Simulation summary

We ran MS-B86bl on a (010) slab of Ga$_2$Zn$_2$Cu$_7$ in Imm2 (10.8 Å film) and found that its density of states within about 0.2 eV of the Fermi level is 0.293 states/eV per atom. We ran DFT-PBEsol on a (100) slab of Ga$_4$Ba in I4/mmm (13.6 Å film) and found that its work function is 3.58 eV. When a (111) slab of UN$_2$ in Fm$\bar{3}$m (15.1 Å film) is calculated with PET-OMat-S (machine-learned potential), the surface energy is 0.99 J/m2. We ran r2SCAN+D3(BJ) on a sheet of PoSbBr in P3m1 (1 layer) (remark: doubtful) and found that its electron affinity is 5.14 eV. When a (10$\bar{1}$0) slab of In$_3$AgIr$_2$Y$_3$ in P$\bar{6}$2m (13.1 Å film) is calculated with optB88-vdW (remark: doubtful), the density of states within about 0.2 eV of the Fermi level is 0.574 states/eV per atom. We ran DFT-PBEsol on CdZnMg$_4$O$_6$ in C2 and found that its density is 5.085 g/cm³, its mean distance to the nearest neighbour is 2.081 Å, its lattice constant a is 5.317 Å, its lattice constant b is 9.151 Å, its lattice constant c is 5.299 Å and its β of the conventional cell is 110.0 °. When the (11-20) surface of NiAs-type CoSb in P63/mmc (5.7 Å film) is calculated with PBEsol+DMFT, the largest lasting moment of a d shell in the paramagnet is 0.730 μB, the largest instantaneous moment of a d shell is 1.526 μB and the mass enhancement of the quasiparticles is 2.128. We ran DFT-r2SCAN on Zr$_2$Ge$_3$SiN$_8$ in Imm2 and found that its lattice constant a is 5.960 Å, its lattice constant b is 6.020 Å and its lattice constant c is 8.682 Å. We ran r2SCAN+D3(BJ) on AgC4N3 in Ima2 (remark: doubtful: it relaxed to a cell whose proportions differ from the given one's by over 8%) and found that its volume is 14.9 Å³/atom. We ran DFT-PBEsol on a (10$\bar{1}$0) slab of AgHf$_6$Sb$_2$ in P$\bar{6}$2m (20.0 Å film) and found that its work function is 4.06 eV. We ran DFT (LDA) on AuPd in C2/m and found that its density of states within about 0.4 eV of the Fermi level is 1.002 states/eV per atom. When RbKCs$_2$Te$_4$Se$_2$ in Cm is calculated with optPBE-vdW, the energy of mixing from Cs2KRbTe6 and Cs2KRbSe6 in the Cm structure is 44.80 meV/atom.